DFT results

At the DFT-r2SCAN level, the (0001) surface of Li4ZnGa2 (R-3m) shows a work function Φ of 2.66 eV. According to r²SCAN+rVV10, the (100) surface plane of SbTe (Fm-3m, No. 225) has a work function Φ of 4.32 eV. According to DFT-r2SCAN, the (201) surface plane of ZrNb7 (P4/mmm, No. 123) has a work function Φ of 4.47 eV. According to DFT-r2SCAN, the (100) surface plane of Sc2TiPt6Al3 (I4/mmm, No. 139) has a work function Φ of 4.17 eV. According to DFT-r2SCAN, the (301) surface plane of LaInSb2 (Pnma, No. 62) has a work function Φ of 3.96 eV. At the DFT-r2SCAN level, the (110) surface of fluorite-type PtGa2 (Fm-3m) shows a work function Φ of 4.65 eV. At the DFT-r2SCAN level, the (021) surface of Li2Pd2H3 (Cmmm) shows a work function Φ of 4.15 eV. According to DFT-r2SCAN, the (110) surface of Hf3Co2Cu2Sb4 (P-4m2) (no spin) has a work function Φ of 3.82 eV. At the DFT-r2SCAN level, the (331) surface plane of LiAuZn2 (Fm-3m, No. 225) shows a work function Φ of 3.89 eV. At the DFT-r2SCAN level, the (21-1) surface plane of Ni2OsIr2 (C2/m, No. 12) (no spin) shows a work function Φ of 5.35 eV. According to DFT-r2SCAN, the (111) surface of Hf3Ge (P42/n) has a work function Φ of 3.99 eV. At the DFT-r2SCAN level, the (10-12) surface plane of tantalum carbide (TaC) (P63/mmc, No. 194) shows a work function Φ of 3.78 eV. Measurements on TaC (Fm-3m) find a work function of 3.8 eV. At the DFT-r2SCAN level, the (0001) surface of FeNiPt (P3112) shows a work function Φ of 5.07 eV. According to DFT-PBEsol, the (12-32) surface of Mg2Rh3Sb (R-3m) has a work function Φ of 4.28 eV. At the DFT-r2SCAN level, the (100) surface plane of Sc3TcC4 (Immm, No. 71) shows a work function Φ of 3.33 eV. At the DFT-r2SCAN level, the (10-11) surface of KSc3Te4 (R-3m) shows a work function Φ of 3.15 eV.